{"formula": "monoclinic ZrO2", "sg": "P21/c", "case": "N on O's site, charge +2, spin 1/2, on the O site with 3 Zr at a mean 2.09 Å, about C1 symmetry, nucleus: Zr with 7 O at 2.03 to 2.29 Å, 3.12 Å from the atom with the most spin", "xc": "HSE06", "remark": "the isotropic part lacks core polarization", "⁹¹Zr dipolar hyperfine term T (A∥ = a_iso + 2T) [MHz]": -2.98}